DFT results

Compound, Space group, Method, Mean imaginary part of the interband dielectric function from 800 to 2500 nm
Pt₄Hf₃Si₄, Immm, DFT-r2SCAN, 29